{"formula": "Ga1 Sb1", "case": "antisite gallium on the antimony sublattice, overall spin moment 1 μB when the defect charge is -1, 0 μB when it is -2", "xc": "HISS", "remark": "such barriers missed their lab check, and real ones can be far lower", "classical barrier to electron trapping by the defect in charge state -1, from configuration-coordinate curves [eV]": 0.28}
{"formula": "diamond-cubic Ge", "sg": "Fd-3m", "case": "In on Ge's site next to In on Ge's site, net spin 0 μB at charge 0 and 1 μB at charge -1", "xc": "DD-r2SCAN", "remark": "the pair isn't bound at some charges; from an extrapolated curve; such barriers missed their lab check, and real ones can be far lower", "classical barrier to electron trapping by the defect in charge state 0, from configuration-coordinate curves [eV]": 0.18}
{"formula": "alpha-Al2O3", "sg": "R-3c", "case": "interstitial Ni, net spin 1 μB at charge -1 and 0 μB at charge -2", "xc": "HISS", "remark": "one charge is never the lowest (negative U); one vibration describes it poorly; such barriers missed their lab check, and real ones can be far lower", "classical barrier to electron trapping by the defect in charge state -1, from configuration-coordinate curves [eV]": 0.05, "Marcus barrier for electron capture in charge state -1 [eV]": 0.01}
{"formula": "Ga1 In1 O4 Zn1", "sg": "P2/m, monoclinic", "case": "antisite zinc on the gallium sublattice neighboring a gallium monovacancy, cation-ordered structure, total magnetic moment 1 μB for q = -1 and 0 μB for q = -2", "xc": "r²SCAN", "remark": "one charge is never the lowest (negative U); the spin is unsure; the pair isn't bound at some charges; one vibration describes it poorly; such barriers missed their lab check, and real ones can be far lower", "classical barrier to electron trapping by the defect in charge state -1, from configuration-coordinate curves [eV]": 0.14}
{"formula": "cubic Sc2O3", "sg": "Ia-3", "case": "vacancy of Sc, on the Sc site with 6 O neighbours at a mean 2.12 Å, net spin 1 μB at charge 0 and 0 μB at charge -1", "xc": "HISS", "remark": "one charge is never the lowest (negative U); such barriers missed their lab check, and real ones can be far lower", "classical barrier to electron trapping by the defect in charge state 0, from configuration-coordinate curves [eV]": 1.01, "Marcus barrier for electron capture in charge state 0 [eV]": 0.89, "non-radiative hole-capture barrier by Marcus theory, starting from charge state -1 [eV]": 0.10}
{"formula": "Si", "case": "substitutional selenium impurity neighboring chlorine in an interstitial position, overall spin moment 0 μB when the defect charge is +1, 1 μB when it is 0", "xc": "HSE06", "remark": "it has rearranged away from the named sites; depends on the cell's size; from an extrapolated curve; such barriers missed their lab check, and real ones can be far lower", "classical barrier to electron trapping by the defect in charge state +1, from configuration-coordinate curves [eV]": 0.04}
{"formula": "HfZrO4", "sg": "Pc", "case": "Al on Hf's site, net spin 1 μB at charge 0 and 0 μB at charge -1", "xc": "DD-r2SCAN", "remark": "the same atoms are lower as another defect; the carrier changes its orbital on the way; the host also self-traps holes; from an extrapolated curve; such barriers missed their lab check, and real ones can be far lower", "classical h⁺ capture barrier (CCD curve crossing, q_initial = -1) [eV]": 0.00}
{"formula": "monoclinic ZrO2", "case": "zirconium-site manganese, overall spin moment 4 μB when the defect charge is -1, 5 μB when it is -2", "xc": "HISS", "remark": "such barriers missed their lab check, and real ones can be far lower", "classical barrier to electron trapping by the defect in charge state -1, from configuration-coordinate curves [eV]": 0.23, "Marcus barrier for electron capture in charge state -1 [eV]": 0.27}